Calculated properties

r2SCAN predicts that tetragonal In₂Pd₉La (space group #123) has a number of 5s electrons per indium atom in filled states of 1.2, a centre of gravity of the occupied In 5s states with respect to the Fermi energy of -5.69 eV, a number of 5p electrons per indium atom in filled states of 1.8 and a centre of gravity of the occupied In 5p states with respect to the Fermi energy of -3.62 eV.

r2SCAN gives tetragonal ZnCuPd₂ (space group #123) a number of 4d electrons per palladium atom in filled states of 9.5, a centre of gravity of the occupied Pd 4d states with respect to the Fermi energy of -3.09 eV, a number of 3d electrons per copper atom in filled states of 9.8, a centre of gravity of the occupied Cu 3d states with respect to the Fermi energy of -2.22 eV, a number of 3d electrons per zinc atom in filled states of 10 and a centre of gravity of the occupied Zn 3d states with respect to the Fermi energy of -7.36 eV.

r2SCAN predicts that rhombohedral Pt₃Y₂Ca₂ (space group #166) has a number of 4d electrons per yttrium atom in filled states of 2.1, a centre of gravity of the occupied Y 4d states with respect to the Fermi energy of -2.74 eV, a number of 5d electrons per platinum atom in filled states of 9.2 and a centre of gravity of the occupied Pt 5d states with respect to the Fermi energy of -3.31 eV.

r2SCAN predicts that orthorhombic AuBa₂Ge (space group #63) has a number of 5p electrons per barium atom in filled states of 6.0, a centre of gravity of the occupied Ba 5p states with respect to the Fermi energy of -14.15 eV, a number of 5d electrons per gold atom in filled states of 9.9, a centre of gravity of the occupied Au 5d states with respect to the Fermi energy of -4.79 eV, a number of 4s electrons per germanium atom in filled states of 1.6 and a centre of gravity of the occupied Ge 4s states with respect to the Fermi energy of -7.86 eV.

r2SCAN+rVV10 gives trigonal KCs₂I₃ (space group #164) a number of 5p electrons per cesium atom in filled states of 6.0, a mean energy of the filled cesium 5p states measured from the valence band edge of -6.90 eV, a number of 3p electrons per potassium atom in filled states of 6.0, a mean energy of the filled potassium 3p states measured from the valence band edge of -12.26 eV, a number of 5p electrons per iodine atom in filled states of 5.8 and a mean energy of the filled iodine 5p states measured from the valence band edge of -0.43 eV.

r2SCAN predicts that orthorhombic KInF₄ (potassium tetrafluoroindate) (space group #62) has a number of 3p electrons per potassium atom in filled states of 6.0, a mean energy of the filled potassium 3p states measured from the valence band edge of -8.98 eV, a number of 5s electrons per indium atom in filled states of 0.4, a mean energy of the filled indium 5s states measured from the valence band edge of -4.01 eV, a number of 5p electrons per indium atom in filled states of 0.5 and a mean energy of the filled indium 5p states measured from the valence band edge of -2.32 eV.

r2SCAN+rVV10 gives orthorhombic ZrGeTeSe₃ (space group #36) a number of 4d electrons per zirconium atom in filled states of 2.9, a mean energy of the filled zirconium 4d states measured from the valence band edge of -2.93 eV, a number of 4s electrons per germanium atom in filled states of 1.6, a mean energy of the filled germanium 4s states measured from the valence band edge of -8.16 eV, a number of 4p electrons per germanium atom in filled states of 2.3 and a number of 5s electrons per tellurium atom in filled states of 1.8.

r2SCAN gives monoclinic ZrSc₂Na₂S₆ (space group #12) a number of 3d electrons per scandium atom in filled states of 1.6, a number of 4d electrons per zirconium atom in filled states of 2.5, a number of 3p electrons per sulfur atom in filled states of 4.9 and a mean energy of the filled sulfur 3p states measured from the valence band edge of -2.03 eV.

r2SCAN+rVV10 gives monoclinic K₃GeTe₃ (space group #15) a number of 3p electrons per potassium atom in filled states of 6.0, a mean energy of the filled potassium 3p states measured from the valence band edge of -13.81 eV, a number of 4s electrons per germanium atom in filled states of 1.4, a mean energy of the filled germanium 4s states measured from the valence band edge of -8.72 eV, a number of 4p electrons per germanium atom in filled states of 2.5 and a number of 5s electrons per tellurium atom in filled states of 1.8.

r2SCAN predicts that tetragonal Ni₂LaSi₂N (space group #139) has a number of 5d electrons per lanthanum atom in filled states of 2.0, a centre of gravity of the occupied La 5d states with respect to the Fermi energy of -3.03 eV, a number of 4f electrons per lanthanum atom in filled states of 0.2, a centre of gravity of the occupied La 4f states with respect to the Fermi energy of -2.33 eV, a number of 3d electrons per nickel atom in filled states of 8.9 and a centre of gravity of the occupied Ni 3d states with respect to the Fermi energy of -2.57 eV.

r2SCAN gives tetragonal Al₂InSc₉ (space group #123) a number of 3d electrons per scandium atom in filled states of 1.9, a centre of gravity of the occupied Sc 3d states with respect to the Fermi energy of -1.08 eV, a number of 5s electrons per indium atom in filled states of 1.2, a centre of gravity of the occupied In 5s states with respect to the Fermi energy of -5.92 eV, a number of 5p electrons per indium atom in filled states of 2.9 and a centre of gravity of the occupied In 5p states with respect to the Fermi energy of -1.94 eV.

r2SCAN predicts that La3AgIn3Ge2 (space group P-62m) has a number of 5d electrons per lanthanum atom in filled states of 2.2, a centre of gravity of the occupied La 5d states with respect to the Fermi energy of -2.20 eV, a number of 4f electrons per lanthanum atom in filled states of 0.1, a centre of gravity of the occupied La 4f states with respect to the Fermi energy of -1.61 eV, a number of 4d electrons per silver atom in filled states of 9.7 and a centre of gravity of the occupied Ag 4d states with respect to the Fermi energy of -5.45 eV.